Calculated properties

CrCu$_3$ (Pmmn, no. 59)
functional: PBEsol+SOC
remark: not the ground state
theoretical band gap: 0.0 eV

FeCoZn (P3m1, no. 156)
functional: SOGGA11
theoretical band gap: 0.0 eV

C$_4$HN$_5$ (P2$_1$/c, no. 14)
functional: PBEsol+D3(BJ)
theoretical band gap: 4.0 eV

Al$_6$AsN$_5$ (P31m, no. 157)
functional: PBEsol0
theoretical band gap: 4.7 eV

WSbBi (I4/mmm, no. 139), [001] axis strained uniaxially by +0.8%
functional: vdW-DF-C09
theoretical band gap: 0.0 eV

Nb$_5$Ni$_2$ (I4/mmm, no. 139), fixed Nb$_5$Pd$_2$ cell
functional: LDA
theoretical band gap: 0.0 eV

Zr2InN (P63/mmc), -0.5% uniaxial strain along [0001]
functional: PBEsol
theoretical band gap: 0.0 eV

CuAl2PSe2 (I-4m2)
functional: HSE06
theoretical band gap: 2.1 eV

Rb2K2HgP2 (R-3m)
functional: r2SCAN
theoretical band gap: 1.2 eV

Zr$_2$IrNi$_3$Si$_4$ (P$\bar{4}$m2, no. 115), ε$_{biax}$ = +1% in the (001) plane, all other strains zero
functional: HSE06
theoretical band gap: 0.0 eV

KSc$_2$NbO$_6$ (R3, no. 146)
functional: HSE06
theoretical band gap: 5.1 eV

BBr$_3$ (boron tribromide) (P6$_3$/m, no. 176), under 8 GPa pressure
functional: HSE06+D3
theoretical band gap: 4.1 eV

In$_6$BAsP$_2$Sb$_4$ (Cm, no. 8)
functional: HSE06
theoretical band gap: 0.2 eV

SrSn$_2$Se$_3$ (Immm, no. 71)
functional: mBJ
theoretical band gap: 1.0 eV

Pd$_2$Zn$_3$ (P$\bar{3}$m1, no. 164), (0001) in-plane biaxial strain of +3%
functional: HSE06
theoretical band gap: 0.0 eV

ordered Hg$_{0.375}$Mg$_{0.625}$S$_{0.875}$Se$_{0.125}$ (P3m1, no. 156)
functional: BEEF-vdW
theoretical band gap: 0.9 eV